First-principles data

We ran r²SCAN+rVV10 on the reaction C2H5S* + H* → EtSH at a full inhibitor layer of ethanethiol (bound by EtSH + OH* → C2H5S* + H2O; 3.3 per nm²) on amorphous HfO2 with 6.7 OH per nm² (1.19 nm² cell) (remark: this method missed its lab check on layers' densities and losses; one patch of a glass that a learned potential made; the reference surface relaxed to a lower form) and found that its activation energy is 0.82 eV, its heat of reaction at the DFT energy level (ΔE), to adsorbed products is 0.81 eV, its E_rxn, separated final state is 2.34 eV and its energy required to desorb the gaseous product is 1.53 eV.
When the reaction H2O(g) → OH* + H* (dissociative adsorption) at the two atoms of one dimer (bare Si and bare Si) on otherwise H-covered Si(001)-2×1 (2.36 nm² cell) is calculated with HSE06-D3(BJ)//r²SCAN+rVV10 with a ωB97M-V cluster correction (remark: r2SCAN+rVV10 missed its lab check on barriers), the activation barrier from the adsorbed state is 0.38 eV, the relative energy of the transition state (zero = separated reactants) is -0.44 eV and the barrier for the reverse reaction is 2.39 eV.
When the reaction Mo(C6H6)2 → Mo(C6H6)* + C6H6 on methylated a-SiO2 (SiOCH model) with 2.8 Si-CH3 and 1.4 OH per nm² (lateral cell area: 1.45 nm²) is calculated with rev-vdW-DF2//r²SCAN+rVV10 (remark: r2SCAN+rVV10 missed its lab check on barriers; a lower path may exist; from a constrained structure, not a true saddle; one patch of a glass that a learned potential made; the slab may have a lower form), the Ea from the adsorbed state is 1.46 eV.
We ran HSE06-D3(BJ)//r²SCAN+rVV10 on the reaction Ru(CO)3(tmm·H)* + H2 → RuH(CO)3* + tmm·H2 on β-Si3N4(0001) with 6.0 OH and 6.0 NH per nm², carrying the product of O-H* + Ru(tmm)(CO)3 → O-Ru(CO)3(tmm·H)* (lateral cell area: 1.50 nm²) (remark: not checked against measurements; the slab has a lower form) and found that its Ea from the adsorbed state is 1.22 eV, its ΔETS (vs. separated reactants) is 1.13 eV, its E(adsorbed products) − E(separated reactants) is -0.86 eV, its E(separated products) − E(separated reactants) is 0.31 eV and its energy required to desorb the gaseous product is 1.17 eV.
When the reaction APTES → C9H22NO3Si* + H* (by C-H scission; APTES = (3-aminopropyl)triethoxysilane) on bare W(110) surface (lateral cell area: 1.13 nm²) is calculated with rev-vdW-DF2//r²SCAN+rVV10 (remark: r2SCAN+rVV10 missed its lab check on barriers), the Ea from the adsorbed state is 0.37 eV and the ΔETS (vs. separated reactants) is -2.09 eV.
When the reaction WF6 → WF5* + F* on amorphous Al2O3 with 7.2 OH per nm² (1.11 nm² cell) is calculated with ωB97M-V//r²SCAN+rVV10 (remark: r2SCAN+rVV10 missed its lab check on barriers; a higher saddle may lie on the way; includes a surface proton's move; one patch of a glass that a learned potential made; other bonds change too; the saddle may be that of another motion; the slab has a lower form), the Ea from the adsorbed state is 0.47 eV.
When the reaction Et2S → C4H9S* + H* (by C-H scission; Et2S = diethyl sulfide) on bare Ru(0001) (1.01 nm² cell) is calculated with optB88-vdW//r²SCAN+rVV10 (remark: r2SCAN+rVV10 missed its lab check on barriers), the Ea from the adsorbed state is 0.63 eV and the ΔETS (vs. separated reactants) is -1.43 eV.
When the reaction Hf(OiPr)4 → Hf(OiPr)3* + OiPr* (Hf(OiPr)4 = tetraisopropoxohafnium) on amorphous WO3 with 4.1 OH per nm² (a model of tungsten's native oxide) (1.46 nm² cell) is calculated with ωB97M-V//r²SCAN+rVV10 (remark: r2SCAN+rVV10 missed its lab check on barriers; one patch of a glass that a learned potential made), the Ea from the adsorbed state is 1.06 eV and the ΔETS (vs. separated reactants) is -1.38 eV.
We ran RPBE//r²SCAN+rVV10 on the etch step *ZrF5 + HF(g) → *ZrF5-F + H (on 1 O) (HF splitting its H-F bond) on fluorinated monoclinic ZrO2(-111), with 18.0 F per nm² (periodic slab with a lateral area of 1.33 nm²) (remark: not checked against measurements; a lower path may exist; a surface atom is also pulled from its site; the surface is metastable, as it has a lower form) and found that its energy barrier from the adsorbed reactants to the transition state is 1.11 eV, its transition state energy ETS referenced to the free reactants is 1.12 eV and its reverse activation barrier is 0.74 eV.
When the reaction Mo(cht)(CO)3 → C10H7MoO3* + H* (by C-H scission, with the H going to the surface's N; Mo(cht)(CO)3 = tricarbonyl(cycloheptatriene)molybdenum) on clean TiN (100) facet (lateral cell area: 1.16 nm²) is calculated with RPBE//r²SCAN+rVV10 (remark: r2SCAN+rVV10 missed its lab check on barriers; the adsorbed molecule has a nearly broken bond), the Ea from the adsorbed state is 1.63 eV.
We ran r²SCAN+rVV10 on the reaction SiHCl(g) → SiHCl* (addition to dangling bonds; the Si atom bridges the two sites) at neighbouring atoms of two dimers in one row (bare Ge and bare Ge) on clean Si(001) 2×1 (2.36 nm² slab cell) (remark: this method missed its lab check on barriers; a state with two lone dangling bonds may have a lower, spin-polarized form; no saddle was found) and found that its Ea (relative to the path's starting point) is 0.00 eV.
When the etch step *TaCl3 + *Cl → TaCl4(g) (the Ta is an adatom, and takes Cl from the terrace) on Ta(110) + 0.8 Cl nm⁻² (terrace) (lateral cell area of 1.23 nm²) is calculated with r²SCAN+rVV10 (remark: not checked against measurements; a higher saddle may lie on the way; its electronic state is in doubt), the activation barrier is 0.80 eV and the energy barrier of the back reaction from the adsorbed products is 0.05 eV.
When the etch step (*Ge)3GeH + HCl(g) → (*Ge)2GeHCl + *GeH (HCl breaking the Ge-Ge back bond) on Ge(111) surface with each topmost Ge atom bonded to one H atom (periodic slab with a lateral area of 1.25 nm²) is calculated with rev-vdW-DF2//r²SCAN+rVV10 (remark: r2SCAN+rVV10 missed its lab check on barriers), the energy barrier from the adsorbed reactants to the transition state is 1.63 eV, the transition state energy ETS referenced to the free reactants is 1.48 eV, the reverse activation barrier is 1.13 eV and the effective barrier (largest energy rise from an earlier to a later state along the pathway) is 1.63 eV.
When the reaction O-H* + MoO2(acac)2 → O-MoO(OH)(acac)2* (MoO2(acac)2 = bis(acetylacetonato)dioxomolybdenum) on amorphous TiO2 with 4.1 OH/nm² (lateral cell area: 1.46 nm²) is calculated with r²SCAN+rVV10 (remark: this method missed its lab check on barriers; a higher saddle may lie on the way; a lower path may exist; a lower, reacted state exists; one patch of a glass that a learned potential made), the Ea from the adsorbed state is 1.19 eV.
When the reaction B2H6(g) → BH3* + BH3(g) (dissociative adsorption; one BH3 stays on the C atom) at the two atoms of one dimer (bare Si and bare C) on otherwise H-covered Si(001)-2×1 (2.36 nm² cell) is calculated with rev-vdW-DF2//r²SCAN+rVV10 (remark: r2SCAN+rVV10 missed its lab check on barriers; the saddle covers only part of the step), the activation barrier from the adsorbed state is 0.15 eV, the relative energy of the transition state (zero = separated reactants) is -0.09 eV and the ΔE‡_overall, largest rise from any state to a subsequent one, desorption step included is 0.56 eV.
When the reaction Ru(tmm)(CO)3 → Ru(tmm)(CO)2* + CO (Ru(tmm)(CO)3 = tricarbonyl(trimethylenemethane)ruthenium) on native oxide of molybdenum, modeled as amorphous MoO3 with 4.1 OH per nm² (lateral cell area: 1.46 nm²) is calculated with HSE06-D3(BJ)//r²SCAN+rVV10 (remark: r2SCAN+rVV10 missed its lab check on barriers; a lower path may exist; its electronic state is in doubt; may be too low, as electrons probably enter the slab's coarsely sampled conduction band; one patch of a glass that a learned potential made), the Ea from the adsorbed state is 2.04 eV and the ΔETS (vs. separated reactants) is 1.32 eV.
We ran r²SCAN+rVV10 on the reaction Ru(dmbd)(CO)3 → C9H9O3Ru* + H* (by C-H scission; Ru(dmbd)(CO)3 = tricarbonyl(2,3-dimethylbutadiene)ruthenium) on bare Pt(111) surface (lateral cell area: 1.07 nm²) (remark: this method missed its lab check on barriers; its electronic state is in doubt; the adsorbed molecule has a nearly broken bond) and found that its Ea from the adsorbed state is 0.53 eV.
When the ligand transfer F* + BCl3 → Cl* + BFCl2, which hands Cl to the added Al atom (originally bonded to 5 F; already with 2 Cl in place of as many F) on α-AlF3(01-12) with one added AlF3 unit (1.92 nm² cell) is calculated with RPBE//r²SCAN+rVV10 (remark: r2SCAN+rVV10 missed its lab check on barriers; a higher saddle may lie on the way; the barrier may be largely the molecule's release from another site), the intrinsic activation energy (relative to the adsorbed reactant) is 1.11 eV, the apparent activation barrier relative to the separated reactants is 1.28 eV and the max_(i<j) (Ej − Ei) along the reaction path, including desorption is 1.28 eV.
We ran r²SCAN+rVV10 on the reaction N-AlCl2* + H → N-AlCl* + HCl (ligand's removal by a hydrogen atom; following N-H* + AlCl3 → N-AlCl2* + HCl; the grafted Al is bonded to one N and two NH2 of the surface) on AlN(10-10) surface terminated by one NH2 per top-layer Al and one H per top-layer N (0.93 nm² slab cell) (remark: not checked against measurements) and found that its activation barrier from the adsorbed state is 0.88 eV, its relative energy of the transition state (zero = separated reactants) is 0.73 eV, its reverse barrier height with respect to the products in their adsorbed state is 0.06 eV and its ΔE‡_overall, largest rise from any state to a subsequent one, desorption step included is 1.00 eV.
We ran HSE06-D3(BJ)//r²SCAN+rVV10 on the reaction Mg(C5H5)2(g) + H* → MgC5H5* + C5H6(g) (exchange with a surface group; the molecule's C atom bonds to the surface group's H atom, and the rest of the molecule stays on the surface) at a surface N adatom on H-covered Al0.25Ga0.75N(0001)-2×2 with N adatoms (1.04 nm² cell) (remark: not checked against measurements; a higher saddle may lie on the way; one random arrangement of the alloy; the saddle covers only a later part of the step) and found that its Ea (relative to the path's starting point) is 1.47 eV, its relative energy of the transition state (zero = separated reactants) is 0.34 eV, its reverse barrier height with respect to the products in their adsorbed state is 0.58 eV and its ΔE‡_overall, largest rise from any state to a subsequent one, desorption step included is 1.67 eV.
We ran ωB97M-V//r²SCAN+rVV10 on the ligand transfer F* + Hacac → acac* + HF, which hands acac to a top Hf atom (originally bonded to 6 F) on amorphous HfF4 (1.39 nm² cell) (remark: r2SCAN+rVV10 missed its lab check on barriers; a higher saddle may lie on the way; one site of one small amorphous model) and found that its intrinsic activation energy (relative to the adsorbed reactant) is 0.80 eV, its apparent activation barrier relative to the separated reactants is -1.02 eV, its energy barrier of the back reaction from the adsorbed products is 0.22 eV and its max_(i<j) (Ej − Ei) along the reaction path, including desorption is 0.93 eV.
When the reaction Ga(CH3)3(g) → Ga(CH3)2* + CH3* (dissociative adsorption) at the two atoms of one dimer (bare As and bare As) on clean GaAs(001)(2×4)-β2 (top-layer dimer, 2.55 nm² cell) is calculated with r²SCAN+rVV10 (remark: this method missed its lab check on barriers; a barrierless path may exist), the activation barrier from the adsorbed state is 1.29 eV, the relative energy of the transition state (zero = separated reactants) is 0.68 eV, the barrier for the reverse reaction is 1.95 eV and the overall reaction barrier, maximum energy rise from any state to a subsequent state is 1.29 eV.
We ran rev-vdW-DF2 on r²SCAN+rVV10 geometries on the reaction Si-N + NH3 → Si-NH2 + H-N of one molecule with one Si-N bond in glassy Si2N2O (one typical bond, r = 1.75 Å, θ(Si–N–Si) = 90°/151° to it, nearest neighbors of attacked Si: 4 N, of leaving N: 3 Si) (remark: barely checked against measurements; a learned potential made the glass; other bonds change too; probably about 0.2 eV too low, to judge by coupled cluster on molecules; the highest of 2 saddles; includes the molecule's move from another atom, where it may react more easily; leaves out any barrier to the bond's final parting) and found that its ΔE‡ relative to the molecule's lowest minimum beside the bond is 2.30 eV.
When the reaction MoOF4 → MoF4* + O* at a full inhibitor layer of aniline (bound by aniline → C6H6N* + ½ H2; 2.6 per nm²) on bare Mo(110) surface (lateral cell area: 1.54 nm²) is calculated with rev-vdW-DF2//r²SCAN+rVV10 (remark: not checked against measurements; an unconfirmed saddle; its electronic state is in doubt; the adsorbed precursor is ionized, so this holds only at about one per cell), the Ea from the adsorbed state is 1.24 eV.